crystal; space group; system; theory; remark; result
gaseous SnMeCl2; -; name: dichloro(methyl)tin; binary-encounter-Bethe (BEB) theory on G0W0 levels//ωB97X-D3(BJ); not checked against measurements; electron energy E_max at peak ionization cross section 64 eV
a Si dangling bond (backed by three O) near the interface of SiO2 on Si(001) (model 2); -; 2.6 Å into the amorphous SiO2 from interface 1, total charge 0, reaction: Si• + NH3 → Si-NH2 + H; r2SCAN+rVV10; "one path at one site in one model; the bonds that change differ from those named; the released atom ends up bonded, not free; only one step of a longer route, starting from an intermediate; not checked against measurements"; reverse barrier 0.91 eV
sinoite (disilicon dinitride oxide); -; C substitutional on N paired with a N-on-O antisite (C(N)–N(O)), charge-state-specific ground-state geometry; DFT-HSE06; "the supercell may bias an open shell's anisotropy; not checked against measurements"; "linear strain dependence of the formation energy under in-plane biaxial tension on (001), defect charge -1, Fermi level pinned at the valence band edge -142 meV/%; strain derivative of the defect formation energy under uniaxial tension along [100], charge state -1, Fermi level at the VBM -81 meV/%"
free-standing (001) slab of monoclinic (P21/c) Hf₀.₅Zr₀.₅O₂ with 6 cation layers; -; 2×1 cell with Hf and Zr in alternating planes, unpassivated surfaces, 2 Y replacing Hf and 1 O vacancy per 53-Å² cell, dopants centrally placed; one-shot HSE06 on r2SCAN+rVV10 orbitals and geometries; not checked against measurements; solution energy E_sol with respect to C-type Y₂O₃ and monoclinic HfO₂ 0.625 eV per Y
orthorhombic titanium disilicide (TiSi₂); Fddd; randomly placed Hf atoms on Ti sites, 19% of Ti sites, equivalent to 6.2 per 100 total lattice sites, no thermal vibrations, isotropic average; LDA + Kubo-Greenwood on PBEsol geometries; "over 15% unsure, as the sampled cells differ; the extrapolation to zero broadening is over 20% unsure; unreliable and perhaps mostly an artifact, as the method gives even the perfect crystal a sizable resistivity"; "residual resistivity ρ0 3.6 μΩ·cm; residual electrical resistivity normalized by defect concentration 0.58 μΩ cm per % of sites"
one Zr atom on free-standing graphene with a divacancy rebuilt as three pentagons and three heptagons; -; -; r2SCAN+rVV10; this method missed its lab check; "ETS − E_free atom for penetration through the sheet -0.07 eV; ETS for penetration vs. bulk Zr 5.89 eV; energy difference between the penetration transition state and an adatom on the pristine sheet, positive if the transition state is higher 1.80 eV"
amorphous Ga-Zn oxide (Ga:Zn = 1:2); -; "O atom (bonded to 2 Ga and 2 Zn; 3.64 Å from the defect) at an O vacancy (charge 0; the missing O was bonded to 1 Ga and 3 Zn; nearest metals Ga at 1.4 Å, Zn at 1.6 Å, Zn at 2.2 Å, Zn at 2.3 Å and Zn at 3.2 Å)"; DFT-r2SCAN; "not checked against measurements; a learned potential made the glass; with the core hole its sign may differ"; "initial-state contribution to the O 1s binding energy shift from the average over O atoms in the defect-free film 0.90 eV; initial-state ΔBE(O 1s) vs. the same atom without the defect 0.06 eV"
corundum (aluminium oxide); -; C substitutional on O paired with a Ga substitutional on Al (C(O)–Ga(Al)), charge -1, spin 1/2, about C1 symmetry, nucleus: Al with 5 O at 1.87 to 2.08 Å and 1 C at 1.97 Å, 1.97 Å from the atom with the most spin; DFT-HSE06; -; "aluminum-27 nuclear quadrupole coupling eQV_zz/h -10.3 MHz; asymmetry parameter of the electric-field-gradient (EFG) tensor 0.13; net spin within the atom's Voronoi cell 0.040 electrons; s-orbital spin population in the atom's PAW sphere 0.009 electrons; p contribution to the site's PAW-sphere spin magnetisation 0.014 electrons; d-projected spin magnetization within the atom's PAW sphere 0.008 electrons"
gaseous Sn(OMe)2; -; name: dimethoxotin; binary-encounter-Bethe (BEB) theory on G0W0 levels//ωB97X-D3(BJ); not checked against measurements; electron energy E_max at peak ionization cross section 75 eV
diamond cubic silicon; Fd3̄m; substitutional Sb impurity paired with a substitutional Se impurity (Sb(Si)–Se(Si)), charge 0, spin 1/2, about C3v symmetry, nucleus: Si with 3 Si at 2.33 to 2.34 Å and 1 Se at 2.42 Å, with the most spin, mean of 3 alike; PBEsol on HSE06 geometries; "probably depends on the cell's size; the isotropic part lacks core polarization"; "Fermi-contact hyperfine coupling a for silicon-29 -13.1 MHz; b(²⁹Si) (A∥ = a + 2b) -8.53 MHz"
ClF₃ adsorption on OH- and H-covered Ge(100)-2×1, one OH and one H per dimer, all OH on the same side of the row; -; associative (non-dissociative) adsorption at 0.78 nm⁻²; r2SCAN+rVV10; at best metastable, as a reacted form is lower in r2SCAN+rVV10; "min. d(Cl–O), adsorbate Cl to surface O 2.17 angstrom; closest H···F hydrogen-bonding contact, surface O-H as donor 2.02 angstrom; largest change in chlorine-fluorine bond length on adsorption 0.154 angstrom"
Ti at the coincidence interface of Cu(111) with two sheets of 2H-MoS2; -; one solute atom per 1.04 nm², matched at 19:12 surface cells, rotated by 6.6°, MoS2 strained by -0.2% and -0.2%; r2SCAN+rVV10; "the same calculation in r2SCAN missed its lab check; an idealized interface, with no sites tried inside the MoS2"; "Rice-Wang change in work of separation per solute atom, solute on the Cu fracture surface (negative if embrittling) 0.49 eV; segregation-induced change in ideal work of fracture per unit area, solute ending up on the Cu fracture surface 0.08 J/m²"